DFT results

PBEsol at r²SCAN's lattice gives a pair made of Y replacing Sn and interstitial H in alpha-SnO (No. 129) (defect charge 0, tetragonal C4v symmetry) a bond length H-Y (at the defect) of 2.082 Å.